Computed values

α-quartz SiO2(0001) with 9.7 OH per nm², all in geminal Si(OH)2 pairs, etch step (*O)2SiF2 + HCOOH(g) → (*O)SiF2(OCHO) + *OH (HCOOH breaking the Si-O back bond), simulation cell with a 1.44 nm² cross-section parallel to the surface | ωB97M-V//r²SCAN+rVV10 with a CCSD(T) cluster correction (remark: r2SCAN+rVV10 missed its lab check on barriers) | activation barrier (from the adsorbed state): 1.93 eV | transition-state energy (relative to the separated reactants): 1.23 eV | reverse barrier: 0.59 eV
amorphous HfO2 with 6.7 OH/nm², reaction C2H5O* + H2O → EtOH + OH* at a full inhibitor layer of ethanol (bound by EtOH + OH* → C2H5O* + H2O; 5.9 per nm²), cell footprint 1.19 nm² | optB88-vdW//r²SCAN+rVV10 (remark: r2SCAN+rVV10 missed its lab check on layers' densities and losses; one patch of a glass that a learned potential made; the reference surface relaxed to a lower form) | activation barrier (from the adsorbed state): 0.73 eV | transition-state energy (relative to the separated reactants): -0.33 eV | reaction energy (from the separated reactants to the adsorbed products): -0.47 eV | reaction energy (from the separated reactants to the separated products): 0.26 eV | desorption energy of the gaseous product: 0.73 eV
native copper oxide modeled as Cu2O(100) with 5.6 bridging OH nm⁻², reaction O-H* + MoCp2H2 → O-MoH2(C5H5)* + CpH (with that O pulled off the surface; MoCp2H2 = bis(cyclopentadienyl)dihydridomolybdenum), cell footprint 1.43 nm² | HSE06-D3(BJ)//r²SCAN+rVV10 (remark: r2SCAN+rVV10 missed its lab check on barriers; its electronic state is in doubt) | activation barrier (from the adsorbed state): 2.20 eV | transition-state energy (relative to the separated reactants): 1.01 eV
otherwise clean Si(001) surface in its 2×1 reconstruction under +3.0% in-plane strain, reaction H* + H* → H2(g) (recombinative desorption) at the two atoms of one dimer (Si-H and Si-H), cell cross-section 2.51 nm² parallel to the surface | rev-vdW-DF2//r²SCAN+rVV10 (remark: r2SCAN+rVV10 missed its lab check on barriers) | activation barrier: 2.33 eV | reverse barrier (from the adsorbed products): 0.49 eV
clean platinum (111) surface, reaction SiMe2(NMe2)2 → C6H17N2Si* + H* (by C-H scission; SiMe2(NMe2)2 = bis(dimethylamino)dimethylsilane), cell footprint 1.07 nm² | RPBE//r²SCAN+rVV10 (remark: r2SCAN+rVV10 missed its lab check on barriers; its electronic state is in doubt) | activation barrier (from the adsorbed state): 0.86 eV | transition-state energy (relative to the separated reactants): 1.76 eV
amorphous Si$_{40}$C$_{44}$H$_{60}$ (SiC:H, [H] = 42 at.%), reaction Si-Si + H2 → Si-H + H-Si of one molecule with one Si-Si bond, representative site, bond length 2.41 Å, first shell of attacked Si: 3 C + 1 Si, first shell of leaving Si: 3 C + 1 Si at 100°, 104°, 118° to the bond | r²SCAN on r²SCAN+rVV10 geometries (remark: barely checked against measurements; the glass is a bond-switching model; other bonds change too; probably about 0.2 eV too low, to judge by coupled cluster on molecules; the highest of 4 saddles; the molecule is no longer intact at the start; the search may have missed a lower form) | activation barrier (from the molecule's lowest state beside the bond): 2.19 eV
otherwise H-passivated Si(001)-2×1 surface, reaction C2H2(g) → C2H2* (addition to dangling bonds; one C atom bonds to each site) at the two atoms of one dimer (bare Ge and bare Ge), cell cross-section 2.36 nm² parallel to the surface | ωB97M-V//r²SCAN+rVV10 with a CCSD(T) cluster correction (remark: r2SCAN+rVV10 missed its lab check on barriers) | activation barrier (from the adsorbed state): 0.42 eV | transition-state energy (relative to the separated reactants): -0.03 eV | reverse barrier: 2.10 eV
clean molybdenum (110) surface, reaction Mo(C6H6)2 → C12H11Mo* + H* (by C-H scission) at a full inhibitor layer of bis(dimethylamino)dimethylsilane (bound by SiMe2(NMe2)2 → SiC6H17N2* + ½ H2; 2.0 per nm²), cell footprint 1.54 nm² | optB88-vdW//r²SCAN+rVV10 (remark: not checked against measurements; an unconfirmed saddle; the inhibitors move aside, over an unknown barrier) | activation barrier (from the adsorbed state): 2.06 eV
clean InAs(110) surface, reaction Al (adatom) + In (top layer) → Al (top layer) + In (adatom) (an adatom's exchange into the top layer), cell cross-section 1.57 nm² parallel to the surface | r²SCAN+rVV10 (remark: not checked against measurements; its electronic state is in doubt) | activation barrier: 0.61 eV | reverse barrier: 1.48 eV
bare IrO2(110), etch step CHF3(g) → CHF (on 1 O) + 2 F (each on 1 Ir) (CHF3 breaking its C-F bond), 1.20 nm² cell | r²SCAN+rVV10 (remark: not checked against measurements; a lower path may exist; a structure isn't fully relaxed) | activation barrier (from the adsorbed state): 1.45 eV | transition-state energy (relative to the separated reactants): 0.46 eV | reverse barrier: 3.15 eV | overall barrier (largest rise from any state to a later one): 1.45 eV
clean cobalt (0001) surface, reaction aniline → C6H6N* + H* (by C-H scission), cell footprint 0.84 nm² | r²SCAN+rVV10 (remark: this method missed its lab check on barriers) | activation barrier (from the adsorbed state): 1.16 eV | transition-state energy (relative to the separated reactants): -0.93 eV
amorphous MoO3 with 4.1 OH per nm² (a model of molybdenum's native oxide), reaction O-H* + MoOF4 → O-MoOF3* + HF, 1.46 nm² cell | optB88-vdW//r²SCAN+rVV10 (remark: r2SCAN+rVV10 missed its lab check on barriers; a lower path may exist; from a constrained structure, not a true saddle; one patch of a glass that a learned potential made) | activation barrier (from the adsorbed state): 0.61 eV | transition-state energy (relative to the separated reactants): -0.40 eV